Computed values

Compound & Symmetry & System & Functional & Remark & Result \\
\hline
fcc Rh(100) roughened by 0.25 monolayer of its own atoms on random lattice sites & - & mean of 2 samples, 116 Å² surface cell & PBEsol + Boltzmann transport & the same calculation in r2SCAN missed its lab check & non-specularity 1 − p of electron scattering (0 if specular) 0.751; resistivity increase due to surface scattering times film thickness, per surface, for thick films 5.04 μΩ cm nm \\
amorphous Ta2O5 with an OH density of 4.7 per nm², holding the product of O-H* + MoF6 → O-MoF5* + HF & - & reaction MoF5* + H2 → MoHF4* + HF, 1.27 nm² periodic slab, gas held at 10 Pa & transition-state theory on r2SCAN+rVV10 & not checked against measurements; a lower path may exist; one patch of a glass that a learned potential made; the precursor's own reaction is doubtful; the slab has a lower form & Arrhenius E_a of the reaction from the adsorbed state at 250 °C 1.37 eV; base-10 logarithm of the Arrhenius A factor for reaction from the adsorbed precursor state in s⁻¹ at 250 °C 9.8; log10 of the rate constant from the adsorbed state in s⁻¹ at 250 °C -3.4; log10 of the rate constant of the reverse reaction in s⁻¹ at 250 °C 10.7; log10 of the reaction probability at 250 °C -16.3 \\
a-Si2N2O slab carrying 1.7 NH2, 3.4 OH and 3.4 NH per nm² of surface & - & etch step (*NH)(*O)SiF2 + HF(g) + HF(g) → (*O)SiF3···*NH2 + HF(g) (HF adding across the Si-N back bond, with a second HF as the proton's relay; once the site has reacted with 1 HF), initial-state bond distances at the Si site: 1.58 and 1.60 Å to F, 1.62 Å to O, 1.68 Å to N, surface cell of 1.18 nm² & r2SCAN+rVV10 & one patch of a glass that a learned potential made; one site of one small amorphous model; the surface is metastable, as it has a lower form & energy of the highest occupied state of the initial slab, referenced to vacuum -5.51 eV; lowest unoccupied level of the slab relative to the vacuum level before reaction -1.11 eV; change in surface-normal dipole per cell at the TS vs. the pre-reaction surface (outward positive) -0.72 e Å; q_Hirshfeld(reacting Si, TS) 0.54 e \\
first transition state in the aqueous cleavage of the Si-H bond of Si(OSiH3)3-H (a cluster model of silicon's native oxide) by water (helped by H3PO4) & - & 3 further explicit waters, etchant at 1 mol/L, associative path; at this point: Si-O forms & B3LYP-D4/C-PCM & - & Si–H_LG distance (LG: leaving group) 1.460 Å; modulus of the imaginary frequency ω_i 67 cm^-1; r(Si–O, forming) 2.240 Å; angle between the incoming and leaving groups at the reaction center 78 degrees \\
uncovered (110) face of molybdenum & - & N atom (in C5H15N2Si; bonded to 2 C and Si) of reacted SiMe2(NMe2)2 (split into C5H15N2Si (on Mo) and CH3 (on Mo)), areal coverage of 0.89 per square nanometer & r2SCAN ΔSCF on r2SCAN+rVV10 geometries & not checked against measurements; other products may be lower & initial-state part of the N 1s shift (relative to N bonded to 2 C and Si in gaseous SiMe2(NMe2)2, after adding the adsorbate-free surface's work function) 1.40 eV \\
amorphous HfO2 with 6.7 OH per nm² & - & C atom (bonded to 2 H, C and S) of intact adsorbed HexSH, coverage 0.84 per nm² & r2SCAN ΔSCF on r2SCAN+rVV10 geometries & its lab check passed, but had no case like this; one small patch, and a learned potential made the glass & E_B(C 1s) (adsorbate-free surface E_vac = 0, calibrated to one experimental line) 290.12 eV \\
ZB gallium monoarsenide & - & vacancy–hydrogen complex (V_{As}–H_{i}), charge -1, spin 1/2, about C1 symmetry, nucleus: H with 1 Ga at 1.58 Å, part of the defect, 2.56 Å from the atom with the most spin & DFT-HSE06 & this charge is never the stable one & weakest principal component of the ¹H hyperfine interaction -5.86 MHz; ¹H hyperfine parameter A_2 (principal values ordered by magnitude) -6.88 MHz; ¹H HFC A_zz (principal value of largest magnitude) 9.94 MHz \\
elemental silicon-I & - & gold–fluorine complex (Au_{Si}–F_{i}), charge -1, spin 1/2, about Cs symmetry, nucleus: Si with 4 Si at 2.35 to 2.36 Å, 3.79 Å from the atom with the most spin & PBEsol on HSE06 geometries & a mean over unlike nuclei or directions; sensitive to the k-mesh; the isotropic part lacks core polarization & isotropic HFCC of ²⁹Si -18.9 MHz; axial spin-dipolar term b of the ²⁹Si A-tensor (A∥ = a_iso + 2b) -3.39 MHz \\
gaseous ZrCl4(OMe2)⁻ & - & doublet, anion of: tetrachloro(dimethyl ether)zirconium & ωB97X-D3(BJ) & - & Hirshfeld partial charge on zirconium 0.33 e; minimum Hirshfeld charge on a single Cl atom -0.38 e; Hirshfeld charge of the most positive chlorine atom -0.34 e; Hirshfeld charge on the dimethyl ether ligand 0.06 e; Hirshfeld ρ_s(Zr) 0.79; lowest spin population on an individual chlorine atom from Hirshfeld analysis 0.05 \\
hydroxylated wurtzite ZnO(10-10), with 3.0 terminal OH, 3.0 bridging OH and 3.0 H2O per nm² & - & reaction O-H* + Hf(NEtMe)4 → O-Hf(NEtMe)3* + HNEtMe (first ligand exchange), 1.34 nm² supercell & r2SCAN+rVV10 & this method missed its lab check on barriers; a barrierless path may exist & E_a from the adsorbed state 0.02 eV; saddle-point energy relative to the separated reactants -1.52 eV; ΔE‡_rev (adsorbed products) 0.17 eV \\
hexagonal gallium mononitride & - & fluorine–vacancy complex (F_{N}–V_{Ga}), charge +1, spin 1, about Cs symmetry, nucleus: Ga with 4 N at 1.93 to 1.95 Å, 1.93 Å from the atom with the most spin, mean of 2 alike & DD-PBE0 on HSE06 geometries & the ground state is unsure & ⁶⁹Ga quadrupolar coupling constant C_Q 11.3 MHz; Voronoi spin population of the atom -0.005 electrons \\
an isolated pair of neutral Si and Zn atoms & - & lowest electronic state found, classical scattering by the repulsive part of the potential, Zn striking Si at rest, by laboratory energy & scalar-relativistic r2SCAN & not checked against measurements & S_n(E = 333 eV) 417 eV Å²; S_n(E = 998 eV) 746 eV Å²; S_n(E = 3328 eV) 1260 eV Å²; S_n(E = 9984 eV) 1750 eV Å² \\
reaction Ti(N(CH3)2)4* + H* → Ti(N(CH3)2)3* + HN(CH3)2* on Si-terminated C49-TiSi2(021) (axes a < c < b) & - & - & RPBE//rev-vdW-DF2 & the saddle is only one stage's, and another may be higher; DFT didn't follow the whole path & activation energy E_a (reference: reactants adsorbed separately) 0.49 eV \\
BN & F-43m & interstitial Cu, charge +1 & HSE06 (partly with r2SCAN force constants) + T-matrix & not checked against measurements; the defect's scattering is probably a little low; a weak resonance can come from the cell's size; from a small supercell, whose images affect the defect strongly & resonant frequency of phonon–defect scattering 3.9 THz \\
vitreous HfSiO4 & - & one H2O molecule, lowest-energy interstitial site of one cell, centre 2.01 Å from the nearest pristine host atom, shortest contact with the host H···O 1.41 Å & r2SCAN on r2SCAN+rVV10 geometries & not checked against measurements; a learned potential made the glass; bonds of the glass change; for the intact gas, which may also react with the glass & energy of solution from the gas phase (negative if energetically favourable) -1.13 eV \\
gas-phase reaction AlMe2(NiPr2) → AlMe2 + NiPr2 & - & - & r2SCAN-D4//PBE0-D3(BJ) & not checked against measurements & ΔH_diss(298 K) of the bond 357.0 kJ/mol \\